Simulation summary

HSE06 on r2SCAN+rVV10 geometries predicts that 2H-WS2 (P63/mmc) doped on the W site to V/(V + W) = 12.5% (2.3×10²¹ cm⁻³) (neutral dopants periodically arranged in the layered bulk, cell fixed to the undoped r2SCAN+rVV10 one, spin-orbit interaction omitted) (remark: not checked against measurements) has a mean energy of the lowest majority-spin V d level in the conduction band (above the valence band edge) of 1.36 eV, a bottom of the lowest majority-spin V d level in the conduction band (above the valence band edge) of 1.25 eV, a top of the lowest majority-spin V d level in the conduction band (above the valence band edge) of 1.38 eV, a filling fraction of the lowest majority-spin V d level resonant with the conduction band of 0.0 % and a share on V of the lowest majority-spin V d level in the conduction band of 44 %.